We ran CCSD(T)//ωB97X-D3(BJ) on the electron-impact fragmentation of SiClI$_{3}$ gas into the cation SiI$_{3}$⁺ and the atomic anion Cl⁻ (remark: not checked against measurements) and found that its thermochemical threshold at 0 K is 7.94 eV.

We ran B2GP-PLYP-D3(BJ)//ωB97X-D3(BJ) on the gas-phase DEA pathway of C$_{2}$F$_{3}$ with CF$_{2}$⁻ as the ionic fragment and CF as the neutral fragment (parent molecule: trifluorovinyl radical) (remark: not checked against measurements) and found that its thermochemical threshold at 0 K is 2.56 eV.

When the gas-phase ion-pair formation e⁻ + MnMe(CO)4 → MnMe(CO)3⁻ + CO⁺ + e⁻ is calculated with B2GP-PLYP-D3(BJ)//ωB97X-D3(BJ) (remark: not checked against measurements; the double hybrid and the other functionals disagree; spin-contaminated), the thermochemical threshold at 0 K is 15.03 eV.

When the gas-phase dissociative electron attachment e⁻ + Rh(MeCp)(cod) → Rh(cod)⁻ + MeCp (cod: 1,5-cyclooctadiene) is calculated with ωB97M-V//ωB97X-D3(BJ) (remark: not checked against measurements; a ground state's spin is unsure), the thermochemical threshold at 0 K is 3.89 eV.